{"compound": "silver aluminium oxide (110) surface", "space_group": "I-42d", "system": "10.5 Å thick film", "method": "HSE06 hybrid DFT", "VBM depth below vacuum [eV]": 6.78}
{"compound": "Ru4IrNi2", "space_group": "P3m1", "method": "SevenNet-0 (machine-learned potential)", "polycrystalline shear modulus in the Voigt-Reuss-Hill approximation [GPa]": 41.40, "VRH Young's modulus [GPa]": 117.8, "elastic stiffness c11 [GPa]": 359.6, "elastic stiffness c12 [GPa]": 294.7, "elastic stiffness c13 [GPa]": 185.3, "elastic stiffness c33 [GPa]": 291.3}